Q: What does r²SCAN give for LiGd5Tl2N2 in P4/mmm?
A: The maximum atomic magnetic moment μ_max is 6.98 μB, the magnetisation μ0M is 0.00 T, the abs(P(EF)) is 0.0 % and the energy gain of the FM state over the most stable alternative spin configuration is -15.7 meV per magnetic atom.

Q: What does r²SCAN give for orthorhombic tin ruthenium sulfide SnRuS in Pmn2_1?
A: The bulk modulus B is 134 GPa.

Q: What does r²SCAN give for hexagonal Y-Ni-Pt compound YNiPt in P6_3/mmc?
A: The heat of formation is -0.82 eV per atom.

Task: estimate the r²SCAN result for Ti5InC4 in R3m.
Answer: heat of formation -0.80 eV per atom

Q: What does r²SCAN give for tetragonal molybdenum iron silicide Mo2FeSi2 in P4/mbm?
A: The heat of formation is -0.26 eV per atom.

Q: What does r2SCAN+rVV10 give for As2Se2S in P21/m?
A: The average volume per atom is 23.5 A^3/atom.

Q: What does HSE06 give for cubic thorium palladium antimonide Th3Pd3Sb4 in I-43d?
A: The calculated electronic band gap is 1.15 eV.

Q: What does r2SCAN+rVV10 give for hexagonal thallium cadmium gold telluride TlCd2AuTe3 in P6_3/mmc?
A: The magnetic moment per atom is 0.00 Bohr magnetons per atom.

Task: estimate the HSE06 result for orthorhombic Ac2NCl3 in Ibam.
Answer: calculated electronic band gap 4.27 eV

Q: What does DD-r2SCANH with spin-orbit coupling give for ThZrO4 in P2/c?
A: The calculated electronic band gap is 6.83 eV.

Task: estimate the r2SCAN+U result for monoclinic terbium manganese tungsten oxide TbMnWO6 in P2_1 (remark: 4f moments left out).
Answer: magnetic moment per atom 0.00 Bohr magnetons per atom

Task: estimate the r2SCAN+U result for orthorhombic rubidium manganese chloride Rb3Mn2Cl8 in Amm2 (remark: the magnetic order is undecided).
Answer: maximum atomic magnetic moment μ_max 4.22 μB, magnetisation μ0M 0.26 T, abs(P(EF)) 100 % and energy gain of the FM state over the most stable alternative spin configuration 0.0 meV per magnetic atom